Computed values

We ran PET-OMat-S (machine-learned potential) on YMn2Al2C (P4/mmm) and found that its average volume per atom is 14.3 Å³ per atom.